Computed values

At the r2SCAN+rVV10 level, SrMgTe2 in I4/mcm, No. 140 shows a theoretical density of 4.99 g/cm³, an energy relative to competing phases of 99 meV per atom and an E_coh per atom of 3.63 eV per atom.
At the r²SCAN level, Hf4C2O in C2/m, No. 12 shows a theoretical density of 12.89 g/cm³, an energy relative to competing phases of 77 meV per atom, an E_coh per atom of 7.62 eV per atom and a DOS at EF of 0.34 per eV per atom.
At the r2SCAN+D4 level, La4GeTe4 in Cmce, No. 64 shows a ΔHf of -1.69 eV per atom.
At the PBE0 level, TlCa15YSi7O32 in Pm, No. 6 (without spin polarization) shows a theoretical density of 3.39 g/cm³.
At the r²SCAN level, ZnZr8N4 in I4/m shows a compression modulus of 145 GPa.
According to HSE, BaHfSi3O9 in P-6c2 has a calculated lowest direct bandgap of 6.67 eV.
According to r²SCAN, Zr5CTe3 in P63/mcm, No. 193 (without spin polarization) has a theoretical density of 7.76 g/cm³, an E_coh per atom of 5.54 eV per atom and a DOS at EF of 0.495 per eV per atom.
According to r2SCAN+U, La2CoHfO6 in P21/c, No. 14 has a volume of 13.3 Å³/atom.
According to r2SCAN+U, the (100) monoclinic tungsten(IV) oxide surface has an ionisation energy of 4.69 eV.
According to r²SCAN, the (001) surface of Y2Mn3Al9 in Cmcm has a surface energy γ of 1.42 J/m².
At the r²SCAN level, Sr5In in Pnma shows a G of 9 GPa and a modulus of elasticity of 21 GPa.
At the HSE level, NiW4S8 in P-3m1, No. 164 shows a calculated lowest direct bandgap of 1.65 eV and a bandgap calculated with spin–orbit coupling (SOC) of 0.56 eV.